Calculated properties

When thermal ALD of RuSi using RuH2(PF3)4 followed by SiH3CH3 on Ru/Si-terminated CsCl-type RuSi(110) (doses: 10 Pa for 2 s then 100 Pa for 10 s, with 5 s purges) is calculated with a mean-field microkinetic model on optB88-vdW//rev-vdW-DF2 (worse than guessing on published processes) (remark: this model missed its lab check; growth from the precursor alone may be false; saturation is unsure, as dense layers rebuild the surface; no growth of RuSi, with solid C favoured; that may be false, as this functional puts deposition too far uphill; not yet steady), the net growth per cycle (GPC) of Ru at 100 °C is 0.0073 atoms/nm² and the net growth per cycle (GPC) of Si at 100 °C is 0.013 atoms/nm². We ran a mean-field microkinetic model on r²SCAN+rVV10//rev-vdW-DF2 (worse than guessing on published processes) on thermal ALD of ruthenium films on Ru(0001) from RuH2(PF3)4, with (CH3)3CNH2 as the second reactant (doses: 10 Pa for 2 s then 100 Pa for 10 s, with 5 s purges) (remark: this model missed its lab check; no growth of Ru, with solid C favoured; that may be false, as this functional puts deposition too far uphill) and found that its net growth per cycle (GPC) of Ru at 100 °C is 0.00 atoms/nm² and its net growth per cycle (GPC) of Ru at 200 °C is 0.00 atoms/nm².